Simulation summary

Formula  Space group  Case  experiment  Functional  Remark  Result
Cs4CdAs2  R-3m  -  -  LAK  -  hole mass (harmonic mean over directions) 1.374 m_e
KNiO6I  P312  -  -  LDA  doubtful  hole mass (harmonic mean over directions) 4.025 m_e
cubic perovskite KMnCl3  -  P = 4 GPa  KMnCl3 (α, Pnma) at ambient pressure: ordered moment = 4.6 μB (for Mn)  LDA  -  hole mass (harmonic mean over directions) 0.891 m_e; largest spin moment on one atom 4.079 μB
SrCaPb2Se4  Imma  -  -  r2SCAN  doubtful  hole mass (harmonic mean over directions) 0.625 m_e
COSe  R3m  biaxial ε_∥ = +3%, (10-10) plane  -  r²SCAN+D3(BJ)  doubtful  hole mass (harmonic mean over directions) 2.357 m_e
InS  Pnnm  -  -  BLYP  -  hole mass (harmonic mean over directions) 0.571 m_e
MgCd2ZnTe4  Pmm2  -  -  SCAN  -  hole mass (harmonic mean over directions) 0.259 m_e
Cu2HgSiS4  I-42m  P = 2 GPa  -  OFR2  -  hole mass (harmonic mean over directions) 0.389 m_e
keatite (SiO2)  -  -4.5% [110] uniaxial strain, lateral dimensions fixed  -  r2SCAN  doubtful  hole mass (harmonic mean over directions) 3.696 m_e
C16H24B2P2  P-1  P = 0.5 GPa  -  r²SCAN+D3(BJ)  -  hole mass (harmonic mean over directions) 1.889 m_e
GdScO3  P6_3/mmc  -  -  r2SCAN  doubtful  hole mass (harmonic mean over directions) 1.499 m_e
Hf2Pt3SSe9  Cm  -  -  rMS-RPBEl  -  hole mass (harmonic mean over directions) 0.671 m_e
CaLi4As2  R-3m  -  -  LMBJ  -  hole mass (harmonic mean over directions) 0.426 m_e
Cs2AuSb  Cmcm  -  -  r2SCAN  -  hole mass (harmonic mean over directions) 1.253 m_e; shear modulus (Hill average) 4.71 GPa; Young's modulus (Hill average) 12.74 GPa; Poisson's ratio (Hill average) 0.351; longitudinal speed of sound in a polycrystal 1.902 km/s
SiBiSe3  R-3  -  -  PBEsol+D3  -  hole mass (harmonic mean over directions) 0.699 m_e
C4H2N4S4  C2/c  P = 6 GPa  -  r²SCAN+D3(BJ)-ATM  doubtful  hole mass (harmonic mean over directions) 2.140 m_e
Cd6S2Se3Te  Pm  [001] axis strained uniaxially by +0.8%  -  PBEsol+D3  -  hole mass (harmonic mean over directions) 0.185 m_e
BaBi2O6  P-31m  -  -  PBEsol  doubtful  hole mass (harmonic mean over directions) 4.024 m_e
PbAu2SiS4  I222  -  -  r2SCAN  -  hole mass (harmonic mean over directions) 0.603 m_e
ZnNbVO6  Cm  +2% uniaxial strain along [100], other dimensions held  -  PBEsol  -  hole mass (harmonic mean over directions) 1.685 m_e; energy relative to the unstrained cell 2.238 meV/atom; uniaxial stress, positive in tension 3.442 GPa
W4Se5Te3  Cm  [010] axis strained uniaxially by +1.2%  -  LDA  -  hole mass (harmonic mean over directions) 0.959 m_e
α-SnS  -  biaxial ε_∥ = -0.8%, (001) plane  unstrained SnS (orthorhombic, Pnma): hole mass = 0.95 m_e (density-of-states)  r2SCAN  -  hole mass (harmonic mean over directions) 0.612 m_e; energy relative to the unstrained cell 0.396 meV/atom; mean in-plane stress, positive in tension -0.300 GPa
B5NPAs3  Imm2  -  -  mBJ  -  hole mass (harmonic mean over directions) 0.319 m_e
HfO2  Pbcn  +1.5% uniaxial strain along [001]  -  PBEsol  doubtful: two programs disagree under PBEsol  hole mass (harmonic mean over directions) 2.865 m_e